Computed values

Calculations on D019 Fe₃Ge [P6₃/mmc, no. 194] with DFT-r2SCAN yield an average formation energy E_f for a vacancy set of 1.20 eV. With DFT-r2SCAN, we obtain for Zr₂Sc₆O [C2/m, no. 12] an enthalpy of formation of -0.66 eV/atom. Calculations on a (520) slab of PtBaAs [P2₁3, no. 198] with DFT-r2SCAN yield a work function of 3.03 eV. Calculations on AlTlSc₄ [P-6m2, no. 187] with DFT-r2SCAN yield a mean atomic volume of 22.2 A^3/atom. Calculations on the (001) surface of Zr2SiAs3 [P-4m2] with the study of adsorption in HSE06+D4 (starting from r²SCAN's structures) yield a H adsorption energy (HSE06+D4) of -0.53 eV. With DFT-r2SCAN, we obtain for Zr₂GeAs₃ [P-4m2, no. 115] a D_calc of 6.97 g/cm3, a signed distance to the hull of all other phases (positive above) of 29 meV per atom, an E_coh of 4.87 eV/atom and a D(EF) of 0.30 per eV per atom. Calculations on Pb2CdO2Cl2 [C2/m] with DFT-HSE06 yield a calculated band-gap energy of 3.35 eV. With DFT-r2SCAN, we obtain for Ga4Al2O9 [C2/m] a shear modulus of 90 GPa and a Young's modulus of 233 GPa.